Calculated properties

r2SCAN meta-GGA gives Sc₂Ga₂BN₅ (space group Imm2, orthorhombic) a formation energy of -0.89 eV/atom.